Simulation summary

Crystal; Case; Method; Remark; log10 uptake-rate ratio, Ru(0001) over SiOCH, at 250 °C (lower bound); log10 uptake-rate ratio, Ru(0001) over SiOCH, at 350 °C (lower bound); log10(uptake rate on Ru(0001) / uptake rate on SiOCH) at 250 °C, upper limit; log10(uptake rate on Ru(0001) / uptake rate on SiOCH) at 350 °C, upper limit
bare Ru(0001) versus methylated amorphous SiO2 (a model of SiOCH), with 2.8 Si-CH3 and 1.4 OH per nm²; "initial uptake of RuO4 after the inhibitor bis(dimethylamino)dimethylsilane (100 Pa; a full layer wherever it stays), precursor at 10 Pa"; transition-state theory on r²SCAN+rVV10 (no better than guessing on published processes); "this method missed its lab check on sticking probabilities; first steps on ideal surfaces, not a film's selectivity; one patch of a glass that a learned potential made; the limits are for a further step that takes 1 s or no time; the slab may have a lower form; this approach missed its lab check on selectivity; uptake on Ru(0001) is rough; uptake on SiOCH may be too low"; 1.1; 1.3; 3.8; 5.9